Simulation summary

compound & space group & system & functional & remark & result \\
\hline
HZO (HfZrO$_{4}$) & Pc & -4.5% biaxial strain in the (001) plane & HSE06@PBE & - & calculated E$_{g}$ (direct) 5.871 eV \\
TlRu$_{2}$Li & I4/mmm & - & WC & - & DOS within ~0.2 eV of E$_{F}$ 1.333 states/eV per atom; mean carrier speed at the Fermi energy 3.680 10⁵ m/s; near-E$_{F}$ spin polarization -1.84 %; max. atomic spin moment m$_{s}$ 0.579 Bohr magnetons \\
VHf$_{3}$Se$_{8}$ & - & ultrathin sheet, -0.8% biaxial strain in its plane & DFT (PBEsol) & doubtful & total energy per atom referenced to zero strain 1.230 meV per atom; mean in-plane 2D stress (positive = tensile) -0.674 N/m \\
CdZn$_{4}$MgSe$_{6}$ & C2 & - & DFT (PBEsol) & - & E$_{form}$ -0.73 eV atom⁻¹ \\
InGa3As4 & P-43m & -1.2% biaxial strain in the (001) plane & PET-OMAD-S+D3(BJ) (machine-learned potential) & - & atomic volume 23.0 Å³/atom \\
Pt & Fm-3m & - & DFT (r2SCAN) & - & DOS within ~0.2 eV of E$_{F}$ 1.801 states/eV per atom; mean carrier speed at the Fermi energy 4.272 10⁵ m/s \\
SnGe & F-43m & - & DFT (PBEsol) & - & relative energy vs. the R-3m polymorph -63.64 meV per atom \\
Zr$_{5}$C$_{2}$N$_{3}$ & R-3m & -2.25% biaxial strain in the (0001) plane & PET-MAD-S 1.6 (machine-learned potential) & - & atomic volume 12.1 Å³/atom \\